Relaxed structures from a DFT study of an adatom of Cl on free-standing monolayer GeSe (puckered)

They can include metastable forms and reference structures, such as a clean host or a free molecule. Learned potentials proposed many of the starting structures, and made any amorphous part.

A slab (ClGe50Se50, charge -2, net moment 1 μB), relaxed in r2SCAN+rVV10:
101
Lattice="18.8253 0 0 0 23.1651 0 0 0 19" pbc="T T F"
Se 1.882 2.813 6.769
Ge 0.04 4.478 6.773
Ge 3.725 4.478 6.773
Ge 0.008 9.192 6.818
Ge 3.758 9.192 6.819
Ge 7.518 9.212 6.829
Ge 11.295 9.206 6.816
Ge 15.073 9.212 6.828
Ge 7.531 13.875 6.845
Ge 11.295 13.871 6.835
Ge 15.059 13.875 6.844
Ge 7.5 4.52 6.872
Ge 15.09 4.52 6.87
Ge 11.295 4.57 6.87
Ge 0.001 13.883 6.855
Ge 3.764 13.883 6.855
Ge 7.535 18.518 6.903
Ge 11.295 18.492 6.884
Ge 15.055 18.518 6.902
Ge 3.768 18.556 6.942
Ge 18.821 18.555 6.941
Ge 7.548 23.117 6.946
Ge 11.295 23.088 6.917
Ge 15.042 23.116 6.944
Se 1.883 7.468 6.969
Se 5.646 7.49 6.993
Se 9.405 7.494 6.996
Se 13.185 7.495 6.995
Se 16.944 7.49 6.992
Se 1.882 12.16 6.993
Se 5.642 12.158 6.995
Se 9.41 12.153 6.999
Se 13.18 12.152 6.999
Se 16.949 12.158 6.994
Se 9.408 16.778 7.031
Se 13.182 16.778 7.031
Ge 0.026 0.071 7.059
Ge 3.739 0.072 7.062
Se 5.646 2.779 7.055
Se 9.421 2.848 7.062
Se 13.169 2.848 7.061
Se 16.945 2.779 7.054
Se 1.883 16.829 7.061
Se 5.638 16.811 7.051
Se 16.952 16.811 7.05
Se 5.643 21.449 7.105
Se 9.423 21.376 7.096
Se 13.167 21.375 7.095
Se 16.946 21.448 7.104
Se 1.883 21.473 7.123
Se 0.02 5.118 9.262
Se 3.745 5.118 9.263
Se 7.52 5.18 9.313
Se 11.295 5.212 9.32
Se 15.071 5.18 9.312
Se 0.006 9.816 9.274
Se 3.759 9.816 9.274
Se 7.525 9.823 9.286
Se 11.295 9.821 9.277
Se 15.066 9.823 9.285
Se 7.525 14.449 9.312
Se 15.065 14.449 9.311
Se 0.002 14.461 9.317
Se 3.762 14.461 9.318
Se 11.295 14.45 9.307
Se 7.56 0.552 9.403
Se 11.296 0.55 9.376
Se 15.031 0.551 9.401
Ge 1.882 6.831 9.434
Ge 5.595 6.856 9.45
Ge 16.996 6.856 9.449
Ge 1.882 11.534 9.444
Ge 5.639 11.536 9.449
Ge 16.952 11.535 9.449
Se 11.295 19.037 9.365
Se 3.771 19.12 9.401
Se 7.538 19.066 9.368
Se 15.052 19.066 9.368
Se 18.819 19.12 9.4
Se 3.801 0.502 9.53
Se 18.789 0.501 9.527
Ge 5.648 2.259 9.542
Ge 9.426 2.276 9.532
Ge 13.165 2.275 9.531
Ge 16.943 2.258 9.541
Ge 9.394 6.913 9.46
Ge 13.197 6.913 9.46
Ge 9.411 11.538 9.461
Ge 13.179 11.538 9.461
Ge 1.882 16.183 9.501
Ge 5.652 16.174 9.499
Ge 9.413 16.165 9.493
Ge 13.177 16.165 9.493
Ge 16.938 16.174 9.498
Ge 5.673 20.825 9.55
Ge 16.917 20.826 9.549
Ge 9.427 20.766 9.553
Ge 13.163 20.766 9.552
Ge 1.882 20.857 9.561
Ge 1.882 2.218 9.95
Cl 1.878 1.808 12.231

A slab (ClGe50Se50, charge +1), relaxed in HSE06:
101
Lattice="18.9911 0 0 0 23.0254 0 0 0 19" pbc="T T F"
Ge 0.004 9.13 7.301
Ge 3.811 9.138 7.297
Ge 7.596 9.142 7.289
Ge 11.381 9.138 7.297
Ge 15.188 9.13 7.301
Ge 0.006 13.727 7.314
Ge 15.187 13.727 7.314
Ge 3.805 13.759 7.322
Ge 7.596 13.791 7.329
Ge 11.387 13.759 7.322
Ge 3.822 4.541 7.359
Ge 7.596 4.519 7.376
Ge 11.371 4.541 7.359
Ge 0.014 4.58 7.379
Ge 15.179 4.58 7.379
Se 1.911 7.409 7.434
Se 5.707 7.407 7.425
Se 9.486 7.407 7.425
Se 13.282 7.409 7.434
Se 17.092 7.398 7.439
Se 1.915 12.017 7.427
Se 13.278 12.017 7.427
Se 17.092 12.007 7.423
Se 5.71 12.052 7.444
Se 9.483 12.052 7.444
Ge 0.013 18.318 7.373
Ge 15.18 18.318 7.373
Ge 3.789 18.446 7.442
Ge 11.404 18.446 7.442
Ge 7.596 23.003 7.448
Ge 3.818 0.011 7.476
Ge 11.374 0.011 7.476
Se 1.904 2.821 7.516
Se 5.699 2.788 7.535
Se 9.494 2.788 7.535
Se 13.289 2.821 7.516
Se 17.092 2.86 7.529
Se 17.092 16.61 7.492
Se 1.908 16.655 7.519
Se 5.683 16.733 7.541
Se 9.51 16.733 7.541
Se 13.285 16.655 7.519
Ge 7.596 18.464 7.451
Ge 0.046 0.09 7.567
Ge 15.147 0.09 7.567
Se 1.876 21.327 7.607
Se 5.69 21.273 7.573
Se 9.502 21.273 7.573
Se 13.317 21.327 7.607
Se 17.092 21.366 7.805
Se 7.596 5.142 9.817
Se 0.013 5.161 9.829
Se 3.813 5.154 9.803
Se 11.38 5.153 9.803
Se 15.18 5.161 9.829
Se 0.007 9.708 9.759
Se 3.813 9.717 9.757
Se 7.596 9.716 9.751
Se 11.38 9.717 9.757
Se 15.186 9.708 9.759
Se 0.005 14.264 9.79
Se 3.81 14.31 9.795
Se 11.383 14.31 9.795
Se 15.188 14.265 9.79
Se 7.596 14.364 9.797
Ge 17.092 20.165 9.847
Se 7.596 0.532 9.91
Se 3.794 0.559 9.933
Se 11.399 0.559 9.933
Ge 1.922 6.893 9.905
Ge 5.709 6.884 9.896
Ge 9.484 6.884 9.896
Ge 13.271 6.892 9.905
Ge 17.092 6.891 9.911
Ge 1.908 11.435 9.887
Ge 5.706 11.444 9.9
Ge 9.487 11.444 9.9
Ge 13.284 11.435 9.887
Ge 17.092 11.428 9.885
Se 0.066 18.836 9.912
Se 15.126 18.836 9.912
Se 3.77 19.009 9.912
Se 7.596 18.985 9.917
Se 11.423 19.009 9.912
Se 0.033 0.694 9.97
Se 15.16 0.694 9.97
Ge 5.711 2.279 10.009
Ge 9.481 2.279 10.009
Ge 1.95 2.382 10.001
Ge 13.243 2.382 10.001
Ge 17.092 2.426 10.006
Ge 1.903 15.983 9.963
Ge 13.29 15.983 9.964
Ge 17.092 15.964 9.951
Ge 5.691 16.071 9.977
Ge 9.501 16.071 9.977
Ge 5.706 20.73 10.033
Ge 9.487 20.73 10.033
Ge 1.934 20.772 10.047
Ge 13.259 20.772 10.047
Cl 17.092 21.227 11.711

A slab (ClGe50Se50, net moment 1 μB), relaxed in HSE06:
101
Lattice="18.9911 0 0 0 23.0254 0 0 0 19" pbc="T T F"
Se 17.092 21.161 6.743
Ge 3.765 4.496 6.815
Ge 7.597 4.498 6.805
Ge 11.428 4.496 6.815
Ge 15.213 4.468 6.811
Ge 18.971 4.468 6.81
Ge 3.795 9.168 6.801
Ge 7.596 9.161 6.791
Ge 11.398 9.168 6.801
Ge 15.196 9.182 6.817
Ge 18.988 9.182 6.817
Se 5.682 2.775 6.939
Se 9.511 2.775 6.939
Se 1.893 7.441 6.908
Se 5.694 7.429 6.906
Se 9.499 7.429 6.906
Se 13.3 7.441 6.908
Se 17.092 7.449 6.912
Se 5.685 12.103 6.933
Se 9.508 12.103 6.933
Ge 3.778 13.84 6.903
Ge 7.597 13.837 6.896
Ge 11.415 13.84 6.903
Ge 15.201 13.85 6.942
Ge 18.983 13.85 6.942
Ge 15.239 22.83 6.865
Ge 18.945 22.83 6.865
Ge 3.761 22.895 6.926
Ge 11.432 22.895 6.926
Ge 7.597 22.956 6.925
Se 17.092 2.724 6.986
Se 1.882 2.756 6.969
Se 13.311 2.756 6.969
Se 1.879 12.101 6.98
Se 13.314 12.101 6.98
Se 17.092 12.108 7.006
Ge 3.79 18.424 7.022
Ge 7.597 18.376 6.963
Ge 11.403 18.424 7.023
Se 5.683 16.654 7.05
Se 9.51 16.654 7.05
Se 1.849 16.76 7.107
Se 13.344 16.76 7.107
Se 1.875 21.126 7.059
Se 13.318 21.126 7.059
Se 5.698 21.218 7.067
Se 9.495 21.218 7.067
Se 17.092 16.775 7.152
Ge 15.24 18.551 7.227
Ge 18.944 18.551 7.226
Se 7.596 9.752 9.243
Se 15.218 0.41 9.336
Se 18.966 0.41 9.336
Se 3.788 5.118 9.261
Se 7.596 5.104 9.255
Se 11.405 5.118 9.261
Se 15.199 5.129 9.251
Se 18.985 5.129 9.251
Se 0.001 9.733 9.282
Se 3.802 9.741 9.258
Se 11.391 9.741 9.258
Se 15.192 9.733 9.282
Se 3.782 0.508 9.364
Se 11.411 0.508 9.364
Se 7.596 0.558 9.365
Ge 1.84 2.186 9.437
Ge 13.353 2.187 9.437
Ge 5.673 2.267 9.408
Ge 9.52 2.267 9.408
Ge 5.693 6.843 9.357
Ge 9.5 6.843 9.357
Ge 1.887 6.855 9.359
Ge 13.306 6.855 9.359
Ge 17.092 6.86 9.361
Ge 1.899 11.467 9.417
Ge 5.695 11.484 9.376
Ge 9.498 11.483 9.376
Ge 13.294 11.467 9.418
Ge 17.092 11.461 9.441
Se 3.794 14.34 9.368
Se 7.596 14.321 9.367
Se 11.399 14.34 9.368
Se 0 14.373 9.41
Se 15.193 14.373 9.41
Se 7.596 18.931 9.423
Ge 17.092 2.145 9.46
Ge 1.9 16.099 9.549
Ge 5.696 16.058 9.5
Ge 9.497 16.058 9.5
Ge 13.293 16.099 9.549
Se 3.828 18.947 9.485
Se 11.365 18.947 9.486
Ge 5.717 20.677 9.539
Ge 9.476 20.677 9.539
Ge 17.092 16.11 9.587
Ge 1.91 20.675 9.575
Ge 13.283 20.675 9.575
Se 0.049 18.904 9.691
Se 15.144 18.905 9.691
Ge 17.092 20.645 10.009
Cl 17.092 20.462 12.257

A slab (ClGe50Se50, net moment 1 μB), relaxed in HSE06:
101
Lattice="18.9911 0 0 0 23.0254 0 0 0 19" pbc="T T F"
Ge 0.012 22.994 7.027
Ge 15.182 22.994 7.027
Ge 0.003 4.581 7.108
Ge 3.799 4.58 7.124
Ge 7.597 4.563 7.123
Ge 11.394 4.58 7.123
Ge 15.191 4.581 7.108
Ge 0.003 9.198 7.144
Ge 3.805 9.194 7.149
Ge 11.389 9.194 7.149
Ge 15.191 9.198 7.144
Se 17.092 21.334 7.134
Ge 3.79 22.971 7.123
Ge 7.597 22.995 7.138
Ge 11.404 22.971 7.123
Se 5.692 2.837 7.237
Se 9.501 2.837 7.237
Se 1.903 2.855 7.236
Se 13.291 2.855 7.236
Se 17.092 2.851 7.218
Se 1.903 7.467 7.25
Se 13.291 7.467 7.25
Se 17.092 7.47 7.246
Ge 7.597 9.195 7.153
Ge 0.003 13.805 7.187
Ge 3.796 13.813 7.188
Ge 7.597 13.822 7.193
Ge 11.397 13.813 7.188
Ge 15.191 13.805 7.187
Ge 3.796 18.421 7.199
Ge 7.597 18.405 7.192
Ge 11.398 18.421 7.199
Ge 15.207 18.424 7.215
Ge 18.978 18.423 7.215
Se 1.892 21.233 7.242
Se 13.302 21.233 7.241
Se 5.702 7.462 7.26
Se 9.491 7.462 7.26
Se 1.903 12.075 7.292
Se 5.698 12.09 7.295
Se 9.495 12.09 7.295
Se 13.291 12.075 7.292
Se 17.092 12.077 7.29
Se 1.886 16.701 7.328
Se 5.69 16.681 7.32
Se 9.503 16.681 7.32
Se 13.308 16.701 7.328
Se 17.092 16.677 7.319
Se 5.702 21.258 7.267
Se 9.492 21.258 7.267
Se 15.207 0.512 9.487
Se 18.978 0.513 9.487
Se 3.786 0.535 9.575
Se 11.408 0.535 9.575
Se 7.597 0.556 9.59
Se 3.796 5.146 9.58
Se 7.597 5.132 9.579
Se 11.397 5.146 9.579
Se 15.196 5.148 9.564
Se 18.988 5.148 9.564
Se 0.001 9.751 9.605
Se 3.803 9.752 9.608
Se 7.597 9.761 9.61
Se 11.391 9.752 9.608
Se 15.193 9.751 9.605
Se 0.002 14.36 9.648
Se 3.796 14.372 9.647
Se 11.398 14.372 9.647
Se 15.191 14.36 9.648
Se 3.792 19.012 9.649
Se 7.597 18.991 9.642
Se 11.402 19.012 9.649
Ge 17.092 2.239 9.665
Ge 1.869 2.252 9.687
Ge 5.684 2.275 9.693
Ge 9.51 2.275 9.693
Ge 13.324 2.251 9.687
Ge 1.896 6.875 9.701
Ge 5.7 6.867 9.711
Ge 9.494 6.867 9.711
Ge 13.298 6.875 9.701
Ge 17.092 6.878 9.697
Ge 1.901 11.478 9.742
Ge 5.697 11.486 9.744
Ge 9.497 11.486 9.744
Ge 13.293 11.478 9.742
Ge 17.092 11.478 9.74
Se 7.597 14.378 9.653
Se 0.025 18.954 9.7
Se 15.169 18.954 9.7
Ge 5.703 20.732 9.734
Ge 9.49 20.732 9.734
Ge 1.904 20.76 9.721
Ge 13.289 20.76 9.721
Ge 1.896 16.092 9.779
Ge 5.695 16.106 9.773
Ge 9.499 16.106 9.773
Ge 13.298 16.092 9.779
Ge 17.092 16.086 9.772
Ge 17.092 20.547 9.761
Cl 17.093 20.969 11.973

A slab (ClGe50Se50, charge -1), relaxed in HSE06:
101
Lattice="18.9911 0 0 0 23.0254 0 0 0 19" pbc="T T F"
Ge 15.205 4.544 6.815
Ge 18.979 4.545 6.815
Ge 3.776 4.563 6.831
Ge 7.596 4.555 6.827
Ge 11.417 4.563 6.831
Ge 3.79 9.209 6.843
Ge 7.596 9.211 6.845
Ge 11.403 9.209 6.843
Ge 15.198 9.216 6.845
Ge 18.986 9.216 6.845
Se 17.092 21.183 6.76
Ge 15.251 22.86 6.759
Ge 18.933 22.86 6.759
Se 17.092 2.815 6.937
Se 1.889 7.481 6.947
Se 5.693 7.48 6.948
Se 9.5 7.48 6.948
Se 13.304 7.481 6.946
Se 17.092 7.485 6.948
Ge 3.793 13.832 6.887
Ge 7.596 13.804 6.881
Ge 11.4 13.832 6.887
Ge -0.001 13.87 6.916
Ge 15.194 13.87 6.916
Ge 3.804 18.395 6.921
Ge 7.596 18.369 6.902
Ge 11.389 18.395 6.921
Ge 3.752 22.925 6.866
Ge 11.441 22.925 6.866
Ge 7.596 22.984 6.872
Se 1.893 2.836 6.955
Se 5.686 2.837 6.954
Se 9.507 2.837 6.954
Se 13.3 2.836 6.955
Se 1.883 12.112 6.985
Se 5.689 12.077 6.957
Se 9.504 12.077 6.957
Se 13.31 12.112 6.985
Se 17.092 12.133 7
Se 5.707 16.643 7.02
Se 9.486 16.643 7.02
Se 1.893 16.715 7.03
Se 13.299 16.715 7.03
Se 17.092 16.743 7.049
Ge 15.227 18.519 7.034
Ge 18.957 18.519 7.034
Se 1.893 21.163 7.005
Se 13.3 21.163 7.005
Se 5.701 21.252 7.002
Se 9.492 21.252 7.002
Se 15.213 0.474 9.246
Se 18.971 0.474 9.246
Se 3.78 0.531 9.305
Se 11.412 0.531 9.305
Se 7.596 0.564 9.316
Se 3.79 5.163 9.278
Se 7.596 5.158 9.272
Se 11.403 5.163 9.278
Se 15.201 5.154 9.267
Se 18.983 5.154 9.267
Se 3.788 9.772 9.295
Se 7.596 9.774 9.295
Se 11.405 9.772 9.294
Se 15.199 9.781 9.299
Se 18.985 9.781 9.299
Se 7.596 14.317 9.344
Se 3.804 14.351 9.342
Se 11.389 14.351 9.342
Ge 1.835 2.216 9.408
Ge 13.358 2.216 9.408
Ge 17.092 2.188 9.399
Ge 5.671 2.271 9.408
Ge 9.522 2.271 9.408
Ge 1.882 6.883 9.395
Ge 5.691 6.886 9.395
Ge 9.501 6.886 9.395
Ge 13.31 6.883 9.395
Ge 17.092 6.88 9.397
Ge 1.894 11.509 9.427
Ge 5.691 11.504 9.406
Ge 9.502 11.504 9.406
Ge 13.299 11.509 9.427
Ge 17.092 11.516 9.437
Se 0.004 14.411 9.37
Se 15.189 14.411 9.37
Se 3.828 18.955 9.378
Se 7.596 18.962 9.352
Se 11.364 18.955 9.378
Ge 1.914 16.129 9.475
Ge 5.706 16.062 9.466
Ge 9.487 16.062 9.466
Ge 13.279 16.129 9.475
Ge 17.092 16.162 9.491
Se 0.047 18.883 9.51
Se 15.146 18.883 9.51
Ge 1.892 20.662 9.488
Ge 5.705 20.693 9.461
Ge 9.488 20.693 9.461
Ge 13.3 20.662 9.488
Ge 17.092 20.574 9.998
Cl 17.092 20.104 12.241

A slab (ClGe50Se50, charge +1), relaxed in rev-vdW-DF2:
101
Lattice="19.7983 0 0 0 21.4263 0 0 0 19" pbc="T T F"
Se 1.981 2.581 7.312
Se 5.935 2.554 7.317
Se 9.903 2.554 7.32
Se 13.858 2.578 7.317
Se 17.818 2.611 7.331
Ge 3.975 4.337 7.343
Ge 11.865 4.335 7.347
Se 5.953 6.841 7.265
Se 9.887 6.839 7.267
Se 1.991 6.855 7.273
Se 13.847 6.855 7.275
Se 17.818 6.85 7.278
Ge 0.006 8.607 7.316
Ge 3.971 8.601 7.312
Ge 7.92 8.601 7.305
Ge 11.869 8.601 7.314
Ge 15.832 8.607 7.317
Se 2.004 11.129 7.263
Se 13.835 11.13 7.264
Se 17.818 11.128 7.269
Se 5.956 11.159 7.276
Se 9.885 11.16 7.277
Ge 0.009 12.868 7.318
Ge 3.981 12.892 7.322
Ge 7.92 12.926 7.331
Ge 11.859 12.893 7.324
Ge 15.83 12.868 7.318
Se 1.988 15.43 7.313
Se 13.854 15.435 7.316
Se 17.819 15.399 7.312
Se 5.926 15.476 7.326
Se 9.914 15.477 7.327
Se 5.937 19.727 7.328
Se 9.902 19.728 7.331
Ge 3.972 0.075 7.401
Ge 7.92 0.059 7.378
Ge 11.867 0.076 7.406
Ge 7.92 4.315 7.362
Ge 0.003 4.358 7.361
Ge 15.834 4.357 7.362
Ge 0.033 17.131 7.353
Ge 15.809 17.135 7.353
Ge 3.97 17.233 7.387
Ge 7.92 17.233 7.383
Ge 11.869 17.235 7.389
Se 1.963 19.754 7.365
Se 13.874 19.754 7.37
Ge 0.061 0.149 7.453
Ge 15.777 0.149 7.457
Se 17.818 19.826 7.694
Ge 5.948 2.198 9.84
Ge 9.889 2.198 9.842
Ge 1.998 6.499 9.8
Ge 5.95 6.486 9.793
Ge 9.889 6.485 9.794
Ge 13.841 6.499 9.802
Ge 17.818 6.502 9.804
Se 0.01 8.991 9.837
Se 3.98 8.994 9.835
Se 7.92 8.993 9.825
Se 11.859 8.994 9.836
Se 15.829 8.991 9.837
Ge 1.993 10.742 9.784
Ge 5.95 10.746 9.796
Ge 9.89 10.746 9.797
Ge 13.846 10.742 9.786
Ge 17.819 10.733 9.791
Se 0.019 13.227 9.848
Se 15.821 13.227 9.849
Ge 17.82 14.945 9.832
Ge 2.008 14.959 9.822
Ge 13.833 14.959 9.823
Ge 5.953 15.061 9.838
Ge 9.886 15.062 9.839
Ge 17.818 18.716 9.829
Se 3.951 0.432 9.926
Se 7.919 0.442 9.902
Se 11.886 0.431 9.931
Se 0.056 0.561 9.919
Se 15.783 0.561 9.923
Ge 1.999 2.276 9.85
Ge 13.839 2.275 9.856
Ge 17.819 2.282 9.853
Se 0.009 4.747 9.879
Se 3.978 4.745 9.854
Se 7.919 4.71 9.877
Se 11.861 4.744 9.857
Se 15.83 4.747 9.88
Se 3.982 13.264 9.853
Se 7.92 13.31 9.857
Se 11.857 13.265 9.855
Se 0.07 17.438 9.944
Se 15.769 17.438 9.947
Se 3.943 17.629 9.909
Se 7.919 17.587 9.905
Se 11.895 17.63 9.912
Ge 2.053 19.447 9.875
Ge 5.949 19.361 9.852
Ge 9.889 19.361 9.854
Ge 13.785 19.448 9.879
Cl 17.822 19.779 11.737

A slab (ClGe50Se50, net moment 1 μB), relaxed in rev-vdW-DF2:
101
Lattice="19.7983 0 0 0 21.4263 0 0 0 19" pbc="T T F"
Se 17.819 19.656 6.756
Se 17.818 2.55 6.979
Se 1.978 2.569 6.996
Se 5.933 2.567 7.001
Se 9.905 2.566 7
Se 13.861 2.568 6.996
Se 1.978 6.876 7.046
Se 13.86 6.876 7.045
Se 17.818 6.878 7.043
Se 1.974 19.653 7.018
Se 5.936 19.701 7.031
Se 9.902 19.701 7.03
Se 13.865 19.652 7.016
Ge 15.923 21.359 6.965
Ge 19.714 21.359 6.965
Ge 3.928 0.008 7.068
Ge 7.919 0.035 7.076
Ge 11.91 0.008 7.067
Ge 3.94 4.326 7.078
Ge 7.919 4.322 7.078
Ge 11.899 4.325 7.077
Ge 15.845 4.31 7.063
Ge 19.792 4.31 7.064
Se 5.941 6.875 7.055
Se 9.898 6.875 7.055
Ge 3.961 8.637 7.146
Ge 11.878 8.637 7.146
Ge 15.841 8.639 7.146
Ge 19.796 8.639 7.147
Se 1.972 11.162 7.104
Se 5.933 11.161 7.095
Se 9.906 11.161 7.094
Se 13.866 11.162 7.103
Se 17.818 11.167 7.106
Se 1.958 15.445 7.093
Se 5.94 15.408 7.087
Se 9.898 15.408 7.087
Se 13.88 15.445 7.092
Se 17.819 15.452 7.116
Ge 3.933 17.175 7.141
Ge 7.919 17.168 7.134
Ge 11.905 17.175 7.14
Ge 7.919 8.643 7.153
Ge 0.001 12.939 7.194
Ge 3.945 12.94 7.188
Ge 7.919 12.922 7.188
Ge 11.894 12.94 7.187
Ge 15.838 12.939 7.194
Ge 15.907 17.278 7.199
Ge 19.73 17.278 7.198
Se 15.876 0.354 9.524
Se 19.761 0.355 9.524
Ge 1.926 2.135 9.506
Ge 13.913 2.135 9.506
Ge 17.819 2.119 9.499
Ge 5.923 2.184 9.512
Ge 9.915 2.184 9.511
Se 3.94 0.418 9.588
Se 7.919 0.436 9.597
Se 11.898 0.418 9.587
Se 3.951 4.696 9.604
Se 7.919 4.692 9.604
Se 11.888 4.696 9.603
Se 15.843 4.695 9.59
Se 19.794 4.695 9.591
Ge 1.969 6.457 9.558
Ge 5.933 6.456 9.566
Ge 9.906 6.456 9.565
Ge 13.87 6.457 9.558
Ge 17.818 6.453 9.554
Ge 1.979 10.76 9.624
Ge 5.936 10.767 9.615
Ge 9.903 10.767 9.614
Ge 13.86 10.76 9.623
Ge 17.818 10.764 9.623
Ge 5.934 15.048 9.613
Ge 9.905 15.048 9.612
Ge 1.965 15.082 9.617
Ge 13.874 15.083 9.615
Ge 17.818 15.082 9.64
Se 7.919 17.581 9.647
Ge 1.957 19.325 9.556
Ge 5.934 19.336 9.551
Ge 9.904 19.336 9.55
Ge 13.88 19.326 9.553
Se 3.955 8.997 9.665
Se 7.919 9.005 9.669
Se 11.884 8.997 9.664
Se 15.841 8.998 9.667
Se 19.796 8.998 9.667
Se 3.954 13.297 9.699
Se 7.919 13.283 9.703
Se 11.884 13.298 9.698
Se 15.841 13.307 9.707
Se 19.795 13.306 9.708
Se 0.011 17.56 9.719
Se 3.964 17.573 9.659
Se 11.874 17.574 9.658
Se 15.827 17.561 9.72
Ge 17.818 19.348 9.958
Cl 17.821 19.305 12.244

A slab (ClGe50Se50, charge -1), relaxed in rev-vdW-DF2:
101
Lattice="19.7983 0 0 0 21.4263 0 0 0 19" pbc="T T F"
Se 17.819 19.651 6.744
Se 17.818 2.532 6.971
Se 1.978 2.554 6.984
Se 5.934 2.555 6.984
Se 9.905 2.555 6.984
Se 13.861 2.554 6.984
Ge 3.94 4.308 7.043
Ge 7.919 4.306 7.042
Ge 11.899 4.308 7.043
Ge 15.846 4.289 7.034
Ge 19.791 4.289 7.034
Se 1.974 6.857 6.989
Se 5.938 6.861 6.992
Se 9.9 6.861 6.992
Se 13.865 6.857 6.989
Se 17.818 6.858 6.991
Se 5.929 11.145 6.995
Se 9.909 11.145 6.995
Se 1.966 11.155 7.011
Se 13.872 11.155 7.011
Se 17.818 11.161 7.015
Se 1.966 15.437 7.022
Se 5.944 15.403 7.006
Se 9.894 15.403 7.006
Se 13.873 15.437 7.022
Se 1.976 19.649 6.994
Se 13.862 19.649 6.994
Se 5.938 19.698 7
Se 9.901 19.698 7
Ge 15.92 21.352 6.957
Ge 19.717 21.352 6.957
Ge 3.929 0 7.052
Ge 7.919 0.026 7.057
Ge 11.909 0 7.052
Ge 3.958 8.614 7.058
Ge 7.919 8.624 7.059
Ge 11.881 8.614 7.058
Ge 15.843 8.615 7.062
Ge 19.794 8.615 7.062
Ge -0.001 12.927 7.098
Ge 3.942 12.92 7.079
Ge 7.919 12.895 7.072
Ge 11.896 12.92 7.079
Ge 15.84 12.927 7.098
Se 17.818 15.452 7.055
Ge 3.935 17.161 7.077
Ge 7.919 17.156 7.066
Ge 11.904 17.161 7.077
Ge 15.91 17.273 7.141
Ge 19.727 17.272 7.142
Se 15.865 0.349 9.505
Se 19.771 0.349 9.505
Ge 1.927 2.122 9.499
Ge 13.912 2.122 9.498
Ge 17.818 2.099 9.494
Ge 5.923 2.169 9.499
Ge 9.916 2.169 9.499
Ge 17.818 6.444 9.504
Ge 1.969 6.45 9.503
Ge 5.934 6.458 9.504
Ge 9.904 6.457 9.504
Ge 13.869 6.451 9.502
Ge 1.977 10.753 9.524
Ge 5.934 10.759 9.508
Ge 9.904 10.759 9.507
Ge 13.862 10.753 9.523
Ge 17.818 10.758 9.526
Ge 5.936 15.024 9.522
Ge 9.902 15.024 9.522
Ge 1.968 15.061 9.537
Ge 13.87 15.061 9.537
Ge 1.957 19.298 9.53
Ge 5.935 19.31 9.517
Ge 9.904 19.31 9.517
Ge 13.882 19.298 9.53
Se 3.947 0.409 9.564
Se 7.919 0.427 9.57
Se 11.892 0.409 9.564
Se 3.954 4.702 9.559
Se 7.919 4.7 9.555
Se 11.885 4.702 9.558
Se 15.843 4.692 9.551
Se 19.794 4.692 9.551
Se 3.952 8.992 9.573
Se 7.919 9.001 9.574
Se 11.887 8.992 9.573
Se 15.843 8.995 9.579
Se 19.794 8.995 9.579
Se -0.002 13.291 9.615
Se 3.957 13.277 9.594
Se 7.919 13.261 9.592
Se 11.882 13.277 9.594
Se 15.84 13.291 9.615
Ge 17.818 15.064 9.57
Se 3.97 17.552 9.596
Se 7.919 17.559 9.58
Se 11.869 17.552 9.595
Se 0.015 17.538 9.663
Se 15.823 17.539 9.663
Ge 17.818 19.319 9.94
Cl 17.817 19.22 12.256
